crystal	space group	case	method	remark	result
AuNiP2Sr2	#187	-	PET-OMat-S (machine-learned potential)	without LO-TO splitting	highest optical phonon frequency at Γ 291 cm⁻¹
Ag6Ca3Ga2Sr	#160	-	PET-OMat-S (machine-learned potential)	-	V/N 22.7 Å³/atom
CaAg2	Imma	+3% biaxial strain in the (010) plane	HISS	without LO-TO splitting	highest optical phonon frequency at Γ 187 cm⁻¹
Ga4PAsSb2	P-4m2	-	HISS+SOC	doubtful	electron effective mass 0.10 m0
Ga2O6Sr3	#139	-	DFT-HSE06	-	V/N 13.6 Å³/atom
CuPd2Sc3	#123	-	HSE03	-	elastic stiffness coefficient c33 172.8 GPa; elastic stiffness coefficient c44 44.77 GPa; ν_VRH 0.300; aggregate compressional wave velocity V_P 5.173 km s⁻¹; transverse sound velocity v_t of the polycrystalline aggregate 2.766 km s⁻¹; θ_D from the mean sound velocity 351.9 K
S4Sc3	#139	-	PET-MAD-S 1.6 (machine-learned potential)	-	G_H 58.25 GPa; VRH Young's modulus 141.0 GPa; elastic stiffness coefficient c11 193.6 GPa; elastic stiffness coefficient c12 26.82 GPa; elastic stiffness coefficient c13 25.68 GPa; elastic stiffness coefficient c33 185.7 GPa
Al5Ga2P4Sb3	#160	-	DFT-HSE06	-	computed band-gap energy 0.57 eV
LaNi2Ga2	I4/mmm	-	DFT-HSE06	-	ΔE_f -0.55 eV per atom
B2 rhodium aluminide	-	-	DFT-r2SCAN	without LO-TO splitting	highest optical phonon frequency at Γ 290 cm⁻¹
I8BrCl3	P1	-0.75% biaxial strain in the (100) plane	rVV10	without LO-TO splitting	highest optical phonon frequency at Γ 286 cm⁻¹
AgCuInPd	#99	-	r2SCAN+D3(BJ)-ATM+SOC	-	density of states within about 0.2 eV of the Fermi energy 0.306 states/eV per atom; average band velocity magnitude at E_F 9.092 10⁵ m/s
CdCuTiZn	#47	-	DFT-PBEsol	-	computed band-gap energy 0.00 eV
Cs2Mg2S4Sr	#12	(001) biaxial strain, ε_∥ = +1.6%, ε_⊥ = 0	MACE-MPA-0+D3(BJ) (machine-learned potential)	-	total energy per atom referenced to zero strain 3.014 meV/atom; mean in-plane stress σ_∥ (positive = tensile) 1.000 GPa
B19 PtV	-	-	HISS+SOC	-	computed band-gap energy 0.00 eV
HgS2Zn	#31	-	DFT (LDA)	-	electron effective mass 0.07 m0
MgIn3	I4/mmm	on the lattice of TiIn3	DFT-HSE06	-	computed band-gap energy 0.00 eV
La2Pt2SbAs	C2/m	-	r2SCAN+SOC	-	ΔE_f -1.37 eV per atom
hydrogen bromide phase III	-	pressure: 0.5 GPa	r2SCAN+D3(BJ)	-	computed direct band gap 5.257 eV
GeLaPRu2	#107	-	DFT-HSE06	-	V/N 17.6 Å³/atom
CNNbTi	#119	-	WC	-	density of states within about 0.2 eV of the Fermi energy 0.374 states/eV per atom
GeMg6O8	#225	-3% equibiaxial strain in (001)	rigid-ion Morse (force field)	-	total energy per atom referenced to zero strain 16.89 meV/atom; mean in-plane stress σ_∥ (positive = tensile) -9.505 GPa
AlHfRu2	#166	-	DFT-PBEsol	-	ΔE_f -0.70 eV per atom
Pd2InF8	C2/m	-	PET-MAD-S 1.6 (machine-learned potential)	-	lowest ω_opt(Γ) (< 0 if imaginary) 68.31 cm⁻¹
In2NP	#156	-	WC	-	computed band-gap energy 0.00 eV
Ni4N	Pm-3m	+2.4% biaxial strain in the (001) plane, other dimensions held	DFT-HSE06	doubtful: the cells may be in different spin or electronic states, so their differences needn't come from the stated change	density of states within about 0.2 eV of the Fermi energy 0.257 states/eV per atom; spin polarisation of the electronic states near the Fermi level -14.66 %; largest on-site spin moment 1.022 μ_B; total energy per atom referenced to zero strain -92.95 meV/atom
HfMgN2	#166	-	SevenNet-l3i5 (machine-learned potential)	-	ΔE_f -1.50 eV per atom
N2TaV	#25	-	optPBE-vdW	-	density of states within about 0.2 eV of the Fermi energy 0.094 states/eV per atom
GeNa2Te4Zn	#82	-	HISS+SOC	-	computed direct band gap 2.244 eV; hole effective mass m_h* harmonically averaged over directions 0.383 m0
Ba2CdO3	#71	-	MACE-MPA-0 (machine-learned potential)	-	B_0 71 GPa
AsMn3Te4	#121	-	DFT-r2SCAN	not the ground state	density of states within about 0.2 eV of the Fermi energy 0.510 states/eV per atom; spin polarisation of the electronic states near the Fermi level -99.56 %; largest on-site spin moment 4.515 μ_B
CsLi2RbSe2	#99	-	DFT-PBEsol	-	ε_s 8.9